{"formula": "zinc-blende GaAs", "case": "defect pair of an O atom occupying an As lattice site and a H interstitial, charge state +2", "xc": "r²SCAN", "average net Bader charge of 4 arsenic atoms at a distance of 4.0 Å from the defect centre [e]": -0.66, "average net Bader charge of 2 gallium atoms at a distance of 4.0 Å from the defect centre [e]": 0.67, "average net Bader charge of 2 arsenic atoms at a distance of 4.3 Å from the defect centre [e]": -0.65, "Bader effective charge of an individual As atom at a distance of 4.8 Å from the defect center [e]": -0.65}